- Si dangling bond backed by two C and one N near the nitrided SiO2/4H-SiC(11-20) interface, 0.6 Å into the 4H-SiC from interface 2, total charge 0, reaction: Si• + H2O → Si-OH + H: HSE06 + transition-state theory with a kT/h prefactor (remark: one path at one site in one model; the bonds that change differ from those named; an end point may not be fully relaxed; not checked against measurements) log10 k_r (s⁻¹, ZPE-corrected, T = 125 °C) 3.2, log10 k_r (s⁻¹, ZPE-corrected, T = 400 °C) 7.4
- a regular Si-O bond near the interface of SiO2 on Si0.75Ge0.25(001) strained to Si, 0.6 Å into the Si0.75Ge0.25 from interface 1, total charge 0, reaction: Si-O + H2O → Si-OH + H-O: HISS + transition-state theory with a kT/h prefactor (remark: one path at one site in one model; the products have a lower arrangement; not checked against measurements) log10 k_r (s⁻¹, ZPE-corrected, T = 125 °C) 10.3, log10 k_r (s⁻¹, ZPE-corrected, T = 400 °C) 11.6
- Si dangling-bond defect backed by Ge, O and Si, one each, near the interface of HfO2/SiO2 on Si0.75Ge0.25(001) strained to Si, 0.6 Å into the Si0.75Ge0.25 from interface 1, the upper (001) face of Si0.75Ge0.25 against SiO2, total charge 0, reaction: Si• + HF → Si-F + H: HSE06 + transition-state theory with a kT/h prefactor (remark: one path at one site in one model; the released atom ends up bonded, not free; an end point may not be fully relaxed; not checked against measurements) log10 k_r (s⁻¹, ZPE-corrected, T = 125 °C) -9.7, log10 k_r (s⁻¹, ZPE-corrected, T = 400 °C) -0.3
- O_3≡Si• defect near the SiO2/Si(001) interface (model 2), 2.6 Å into the amorphous SiO2 from interface 1, total charge 0, reaction: Si-H → bare Si + H on a nearby anion: r2SCAN + transition-state theory with a kT/h prefactor (remark: one path at one site in one model; the products have a lower arrangement; the same calculation in HSE06 missed its lab check) log10 k_r (s⁻¹, ZPE-corrected, T = 125 °C) 5.2, log10 k_r (s⁻¹, ZPE-corrected, T = 400 °C) 8.6